Rh in Fm-3m, Mg_Rh at the (111) CTB by r2SCAN (remark: not checked against measurements) -> ΔE_seg (site adjacent to the fault plane, nearest position, negative = segregation favored) -0.090 eV, E_seg at the most stable site near the fault, negative for binding -0.091 eV